Simulation summary

Q: What does HISS give for oxygen vacancy in amorphous In–Ga–Zn–O (In:Ga:Zn = 1:2:1) (171-atom sample no. 1, Fermi level at the conduction band minimum, against ½O2) (remark: a learned potential made the glass; not checked against measurements)?
A: The formation energy E^f[X^q] of the lowest-energy site, q = +2 is 3.29 eV and the formation energy E^f[X^q] of the lowest-energy site, q = 0 is 3.00 eV.

Q: What does rev-vdW-DF2 give for Ru(0001) with adsorbed CH3CH2CH2 (remark: this method missed its lab check)?
A: The formation energy (reference species: CH4(g), H2(g)) is 1.28 eV.